First-principles data

formula; space group; case; method; remark; energy relative to the P63mc (form 1) structure [meV/atom]
zinc-blende ZnS; -; -; RPBE; doubtful: it includes the strain energy of another functional's geometry; -1.06
6H-SiC; P63mc; started as P63mc (form 2); PBE+D3(BJ); doubtful: it includes the strain energy of another functional's geometry; -0.09